Simulation summary

formula; symmetry; system; method; energy relative to the unstrained cell [meV/atom]; mean in-plane stress, positive in tension [GPa]
NaBiZr₂O₆; R3, no. 146; +2% biaxial (101̄0) strain at constant perpendicular cell length; r²SCAN; 7.970; 4.369